Within harmonic transition-state theory on RPBE//rev-vdW-DF2, the surface reaction SiHCl3_ad → SiHCl2_ad + Cl_ad on Si-terminated TaSi2(10-12) in the presence of 17.7 coadsorbed Ta per nm² (periodic surface cell of 1.53 square nanometres) (remark: an adsorbed state may be short-lived; it may split as it lands; the layer has a lower arrangement that the search missed; the saddle is mainly another motion than the bond's breaking; further bonds break past the saddle) is found to have a log10 of the forward rate coefficient in s⁻¹ at 200 °C of 11.3, a log10 of the forward rate coefficient in s⁻¹ at 300 °C of 11.5 and a log10 of the forward rate coefficient in s⁻¹ at 400 °C of 11.8.
Within ωB97M-V/C-PCM//B3LYP-D4, the reaction in which H2F3⁻ cleaves the B–O bond of the borosilicate glass model fragment BF2-OSi(OH)3 in an aqueous medium (3 additional explicit H₂O, etchant at 1 mol L⁻¹, associative reaction path) (remark: this method missed its lab check) is found to have a ΔG(separated reactants → reactant complex) at 25 °C of 5.6 kJ/mol, a G_rel of the 1st intermediate (adduct, T = 25 °C, referenced to separated reactants) of -29.4 kJ/mol, a G(INT2, adduct) − G(separated reactants) at 25 °C of -11.7 kJ/mol, a Gibbs energy of the third transition state relative to the separated reactants (B-F forms and B-O breaks, 25 °C) of 26.4 kJ/mol and a free energy of the product complex with respect to the isolated reactants at 25 °C of -71.3 kJ/mol.
A Zn atom (bonded to 3 O and 1 H; to 4 O without the defect; 1.65 Å from the defect) at an O vacancy holding one H (charge -1; as H on metal; the missing O was bonded to 2 Ga and 1 Zn; nearest metals Zn at 1.8 Å, Ga at 1.8 Å, Ga at 2.4 Å, Ga at 3.0 Å and Ga at 3.2 Å) in Ga-Zn-O in the amorphous phase (Ga:Zn at. ratio 2:1) was studied in LAK on r2SCAN geometries (remark: such values missed their lab check; a learned potential made the glass; it may ionize in a larger cell; metals trap two of the electrons; the sign means little, as η is near 1), where its C_Q(⁶⁷Zn) equals 13.5 MHz.
Within ωB97M-V/C-PCM//B3LYP-D4, the Si–N bond-breaking reaction of Si(NHSiH3)2F-NHSiH3 (a cluster representing silicon nitride) with HF and H3PO4 in water (with 3 extra water molecules treated explicitly, 1 mol L⁻¹ preassembled etchant, via an associative pathway) (remark: this method missed its lab check; in ωB97M-V/SMD it lies below a neighboring minimum, so is no barrier from that side) is found to have a Gibbs free energy of the fourth transition state (2 H transfers) relative to the separated reactants at 25 °C of -4.9 kJ/mol.
the gas-phase reaction MoO2(acac)2 + C6H5OH → MoO2(OC6H5)(acac) + Hacac (second reactant: a molecular model of a phenolic hydroxyl; surface modeled: an oxidised carbon mask, or a resist; Hacac: acetylacetone (enol), acac: acetylacetonate) was studied in PW6B95-D3(BJ) on a saddle from the learned potential OrbMol-v2 (remark: not checked against measurements; DFT didn't confirm this saddle), where its electronic energy of the singlet transition state relative to the separated reactants equals -8.4 kJ/mol.
Within ωB97X-D3(BJ), the gas-phase ligand-exchange reaction Ta(CH3)3Cl2 + GeH4 → TaH(CH3)2Cl2 + GeH3CH3 is found to have a Ta-H bond length in the first product (bond formed by the reaction) of 1.75 Å, a Mayer bond order of the new Ta-H bond in the first product of 0.98, a net atomic charge of Ta in the first product by Hirshfeld partitioning of 0.63 e, a newly formed Ge–C bond distance in product 2 of 1.95 Å, a Mayer's bond order for the new germanium-carbon bond in the second-listed product of 1.06 and a Ge Hirshfeld charge (product 2) of 0.28 e.
Substitutional As on the O site (As_O) in alpha-alumina (spin state with total moment 1 μB for defect charge +2 and 0 μB for defect charge +1) was studied in HISS (remark: one charge is never the lowest (negative U); such values missed their lab check), where its 0 K emission peak width (FWHM) for capture of a CBM electron by the +2 charge state equals 0.72 eV and its PL FWHM (0 K, hole capture, initial charge +1) equals 0.66 eV.
Within PBE0-D3(BJ)//ωB97X-D3(BJ), the protonolysis reaction RuF5 + CH3CH(CH3)OH → Ru(CH3CH(CH3)O)F4 + HF in the gas phase (remark: the same calculation in ωB97M-V missed its lab check on transition metals' reaction enthalpies) is found to have an enthalpy of reaction at 298 K of -80.0 kJ/mol.